DFT-r2SCAN predicts that the Mg₃Ru₂Y₄(10-1) surface (P2/m, monoclinic) (terminated by a half layer of Mg over YMg) has a surface energy γ of 0.8 J m-2.